When WReS2Se2 (space group P-6m2) is calculated with PET-OMat-S (machine-learned potential) (remark: doubtful: it includes the strain energy of another functional's geometry), the E_f is -0.39 eV atom⁻¹.
When NiAs-type CrTe (space group P63/mmc) is calculated with GGA-PBEsol (remark: not the ground state), the E_f is 0.08 eV atom⁻¹.